Calculated properties

Compound	System	Method	Remark	Result
Si(110) with H termination away from the reaction site	reaction Ge2H6(g) → Ge2H5* + H* (dissociative adsorption) at two bonded surface atoms (bare Si and bare Si), surface supercell of 1.25 nm²	rev-vdW-DF2//r2SCAN+rVV10	not checked against measurements; other bonds change too; the product isn't quite the equation's	energy of the product relative to the separated reactants -1.33 eV
surface reaction CCHCHCHC(ads) → CCHCHCC(ads) + H(ads) on Al/Ni-terminated NiAl(110) initially covered with 8.5 O adatoms per nm²	A = 0.94 nm²	r2SCAN+rVV10//rev-vdW-DF2	not checked against measurements; the layer rearranges into a higher form than its reference, and a lower one may exist	surface reaction energy ΔE, each adsorbate in its own cell 1.20 eV
WHCl<sub>5</sub>* → WCl<sub>5</sub>* + H* on W(110)	-	rev-vdW-DF2	this method puts whole depositions too far uphill; a pose with a barely broken bond is lower	surface reaction energy ΔE, each adsorbate in its own cell -1.28 eV
the reaction RhO(CH2CHCHCH2)* → Rh(CH2CHCHCH2)* + O* on Rh(211)	-	r2SCAN+rVV10//rev-vdW-DF2	this method puts whole depositions too far uphill; the slab's lower magnetic state isn't used	surface reaction energy ΔE, each adsorbate in its own cell -0.10 eV
N<sub>2</sub>H<sub>4</sub>* → 2 NH<sub>2</sub>* on Br-precovered Mo(110) (6.2 Br/nm²)	A = 1.12 nm²	optB88-vdW//rev-vdW-DF2	not checked against measurements	surface reaction energy ΔE, each adsorbate in its own cell -2.60 eV
reaction Cu(P(CH3)3)(Cp)* → Cu(cyclo[CCHCHCHCH])(P(CH3)3)* + H* on Al-terminated θ-CuAl2(001)	-	RPBE//rev-vdW-DF2	this method puts whole depositions too far uphill	surface reaction energy ΔE, each adsorbate in its own cell -0.06 eV
OH-terminated amorphous SiO<sub>2</sub> (4.1 OH nm⁻²)	reaction O-H* + SiH2(NEt2)2 → O-SiH(NEt2)2* + H2 (SiH2(NEt2)2 = bis(diethylamino)silane), supercell area of 1.45 nm²	optB88-vdW//r2SCAN+rVV10	not checked against measurements; one patch of a glass that a learned potential made; the slab has a lower form	reaction energy with the products still adsorbed, referenced to the separated reactants -2.30 eV; energy of the separated products relative to the separated reactants -2.22 eV; reaction energy for desorption of the gaseous product 0.09 eV
adsorbate reaction SiCl* + H* ⟶ HCl* + Si* on the (0001) surface of ruthenium	-	optB88-vdW//rev-vdW-DF2	not checked against measurements	surface reaction energy ΔE, each adsorbate in its own cell 1.61 eV